* wurtzite GaN with O on 12.5% of the anion sites and compensating vacancies on 4.17% of the cation sites, stress-free, Ga46N42O6 cell: GGA-PBEsol (remark: not checked against measurements) unit-cell edge length a 3.182 Å, cell parameter c 5.178 Å
* rock-salt phase of GaN containing 6.25 at.% Mg (cation basis) with a compensating N-site vacancy fraction of 2.08%, fully relaxed, single Ga45Mg3N47 SQS: r2SCAN+rVV10 (remark: not checked against measurements) unit-cell edge length a 4.221 Å